First-principles data

[GGA-PBEsol] MgZnSn2O6 (R3): electron effective mass = 0.24 electron masses
[LAK] Si8Ta3Ti (#21), +2.4% [010] uniaxial strain: density of states within about 0.4 eV of the Fermi level = 0.278 states/eV per atom, energy relative to the unstrained cell = 7.228 meV/atom, uniaxial stress, positive in tension = 6.574 GPa
[GGA-PBE] NiScSi3 (#65): volume = 15.3 Å³ per atom
[GFN1-xTB (tight binding)] S3SeW2 (#8): volume = 17.4 Å³ per atom
[GGA-PBE] Dy2Ge2Mn2Sm (#57): lattice constant a = 5.941 Å, lattice constant b = 7.676 Å, lattice constant c = 13.14 Å
[HSE06@PBE] Sn2SSe3 (P-3m1), P-3m1 order with 25% unlike pairs: calculated band gap = 1.04 eV
[GGA-PBEsol] Ge3Sn (#8): formation energy = 0.04 eV per atom
[EDIP (force field)] 3C-CSi (#216), (001) in-plane biaxial strain of -3%, no out-of-plane cell relaxation: lowest optical phonon at the zone centre (negative if imaginary) = 1074 cm⁻¹